Simulation summary

zinc-blende GaSb (F-43m), N on Sb's site, neutral / r2SCAN meta-GGA / displacement of N from the lattice site: 0.00 Å